GGA-PBEsol predicts that CaMg3Se4 (Cm) (remark: doubtful: the cell and its end members may not have kept one structure) has an energy of mixing from MgSe and CaSe in the P63mc structure of 63.51 meV/atom.